Calculated properties

## Cs2TlVSe4 (I-42m, tetragonal), -2.25% uniaxial deformation along [110], cell otherwise fixed
HSE06 hybrid DFT results
remark: without LO-TO splitting
top zone-centre optical mode: 388 cm-1

## ordered Cd0.75Mg0.25S0.5Te0.5 (R3m, rhombohedral)
r2SCAN meta-GGA results
remark: without LO-TO splitting
top zone-centre optical mode: 364 cm-1